Calculated properties

Formula  Symmetry  Method  Volume [Å³/atom]
LiBaP  P63/mmc  DFT (r2SCAN)  25.7
Ta4Zn4LiNaF30  #13  DFT (r2SCAN)  14.2
WTaTe  #129  r²SCAN+rVV10  20.6
ThNi15Y15ErO56  #166  r²SCAN+U  11.0